Within HSE06+D3, NbReSe4 in Pmma is found to have an atomic volume of 19.2 Å^3/atom.